Calculated properties

crystal; symmetry; case; method; remark; defect formation enthalpy ΔHf [eV]
orthorhombic Sr4MoVO8; Cmmm, orthorhombic; neutral Sr self-interstitial (Sr_{i}), 28-atom cell, from the pure elements; DFT-PBEsol; doubtful; 3.97
monoclinic CaAg2ZnF8; C2/m, monoclinic; neutral Cu interstitial (Cu_{i}), 24-atom cell, from the pure elements; r2SCAN+D3(BJ); doubtful: it includes the strain energy of another functional's geometry; -2.34
PdAg2; Pnma; neutral Ag vacancy (site 2 of 2), 36-atom cell, Pd-rich; SOGGA; doubtful: it includes the strain energy of another functional's geometry; 1.47
tetragonal Ir3Pt; I4/mmm, tetragonal; neutral vacancy on the Ir sublattice (V_{Ir}) (site 2 of 2), 32-atom cell, Pt-rich; DFT-PBEsol; -; 1.41
rhombohedral Y2Rh3Cu; R-3m, rhombohedral; neutral vacancy on the Rh sublattice (V_{Rh}), 24-atom cell, from the pure elements; rev-vdW-DF2; doubtful: it includes the strain energy of another functional's geometry; 2.19
Sc4AgCu2Al; R-3m; neutral Cu-on-Ag antisite, 32-atom cell, from the pure elements; DFT-PBEsol; -; 0.00
tetragonal ThOsSi3; I4mm, tetragonal; neutral Th antisite on the Os site (Th_{Os}), 25-atom cell, from the pure elements; r2SCAN-L; doubtful: it includes the strain energy of another functional's geometry; 5.97
Sb4SeTe5; Imm2; neutral Se-on-Te antisite (site 4 of 5), 30-atom cell, from the pure elements; SCAN; doubtful: it includes the strain energy of another functional's geometry; 0.15
CaAu3Al7; R-3c; neutral Ca vacancy, 44-atom cell, from the pure elements; DFT-PBEsol; -; 3.11
trigonal Ba6RhSb2; P31m, trigonal; neutral H interstitial (H_{i}), 27-atom cell, from the pure elements; DFT-PBEsol; -; -0.79
rhombohedral CrRuFeGe; R3m, rhombohedral; neutral vacancy on the Ge sublattice (V_{Ge}), 32-atom cell, from the pure elements; DFT-r2SCAN; doubtful; 3.31
cubic Ca6InO8; Fm-3m, cubic; neutral vacancy on the O sublattice (V_{O}) (5-fold site), 30-atom cell, from the pure elements; DFT-r2SCAN; -; 0.72